{"compound": "NiSnSbO₆", "space_group": "C2/c, monoclinic", "method": "hybrid DFT (HSE06)", "highest Ni on-site moment magnitude within atom-centered spheres [μB]": 1.75, "highest O on-site moment magnitude within atom-centered spheres [μB]": 0.46}
{"compound": "NaTl2Ni2F7", "space_group": "I4/mmm", "method": "r²SCAN+U", "Ni spin moment magnitude (with SOC) [μB]": 1.72}
{"compound": "C₆H₁₆Cl₂N₂O₃", "space_group": "P2₁, monoclinic", "method": "r²SCAN+rVV10", "occupation n_2p per N atom": 3.7, "nitrogen 2p band centre (filled states only, valence band top at zero) [eV]": -7.01, "occupation n_3p per Cl atom": 5.7, "chlorine 3p band centre (filled states only, valence band top at zero) [eV]": -0.63}
{"compound": "Sc₅TiIn₂", "space_group": "Amm2, orthorhombic", "method": "DFT (r2SCAN)", "shear modulus μ [GPa]": 44.5, "elastic modulus (E) [GPa]": 111, "negative ratio of transverse to axial strain": 0.24, "crystallographic density Dx [g/cm^3]": 4.66, "modulus of hydrostatic compression [GPa]": 71.5, "A^U": 0.13}